We ran DFT-r2SCAN on BiTh3N3 (C2/m) and found that its crystallographic density Dx is 10.21 g/cm3, its energy above the convex hull of competing phases is -28 meV/atom and its cohesive energy is 6.68 eV/atom. When Li2WSiN4 (I-42m) is calculated with r2SCAN+rVV10, the crystallographic density Dx is 5.41 g/cm3, the energy above the convex hull of competing phases is 137 meV/atom and the cohesive energy is 5.34 eV/atom. When Mo3Al2B12 (Cmmm) is calculated with DFT-r2SCAN, the crystallographic density Dx is 5.11 g/cm3, the energy above the convex hull of competing phases is 77 meV/atom, the cohesive energy is 5.97 eV/atom and the density of states at the Fermi level is 0.16 per eV per atom. When PbS4 (P41212) is calculated with r2SCAN+rVV10, the crystallographic density Dx is 4.34 g/cm3, the energy above the convex hull of competing phases is 74 meV/atom and the cohesive energy is 3.25 eV/atom. We ran DFT-r2SCAN on Fe2RhAu2 (I4/mmm) and found that its crystallographic density Dx is 13.51 g/cm3, its cohesive energy is 4.33 eV/atom and its density of states at the Fermi level is 0.664 per eV per atom. When ZrS (P4/nmm) is calculated with r2SCAN+rVV10, the crystallographic density Dx is 5.74 g/cm3, the energy above the convex hull of competing phases is 199 meV/atom, the cohesive energy is 6.24 eV/atom and the density of states at the Fermi level is 0.66 per eV per atom. We ran r2SCAN+rVV10 on ordered GaAs0.25P0.75 (P-43m) and found that its crystallographic density Dx is 4.49 g/cm3, its energy above the convex hull of competing phases is 6 meV/atom and its cohesive energy is 3.72 eV/atom. We ran DFT-r2SCAN on Rh2Th2O7 (Fd-3m) and found that its crystallographic density Dx is 9.09 g/cm3, its energy above the convex hull of competing phases is 175 meV/atom and its cohesive energy is 6.38 eV/atom.